With r²SCAN, we obtain for Mn5Ge (space group P-1, triclinic) a volumetric mass density of 6.68 g/cm³, an E_hull (compound itself excluded from the hull) of 60 meV atom⁻¹, a crystal binding energy relative to isolated atoms of 3.39 eV/atom and a D(EF) of 0.63 per eV per atom.